We ran BEEF-vdW on orthorhombic La₂ZnSi (No. 38) and found that its ΔE_f is -0.5 eV/atom.
We ran optB88-vdW on orthorhombic RbNbS₃ (No. 38) (remark: doubtful: it includes the strain energy of another functional's geometry) and found that its ΔE_f is -1.2 eV/atom.
When tetragonal Au₂CdI₄ (No. 111) is calculated with PET-OMat-S (machine-learned potential), the ΔE_f is -0.3 eV/atom.
We ran GGA-PBEsol on trigonal W₂MoSi₂C₅ (No. 156) and found that its ΔE_f is 0.3 eV/atom.
We ran WC on orthorhombic Si₂GeP₄ (No. 74) and found that its ΔE_f is 0.1 eV/atom.
We ran DFT-LDA on tetragonal Sc₇GaN₈ (No. 123) (remark: doubtful: it includes the strain energy of another functional's geometry) and found that its ΔE_f is -2.0 eV/atom.
We ran HSE06 hybrid DFT on rhombohedral KLaSSe (No. 160) and found that its ΔE_f is -2.1 eV/atom.
When MgZnHg4S5Se (Cm) is calculated with LAK (remark: doubtful: it includes the strain energy of another functional's geometry), the ΔE_f is -0.5 eV/atom.